Simulation summary

Within N12-SX, BiSb5Se9 in P31m (remark: doubtful: it includes the strain energy of another functional's geometry) is found to have an energy of mixing from Bi2Se3 and Sb2Se3 in the P-3m1 structure of -0.974 meV/atom.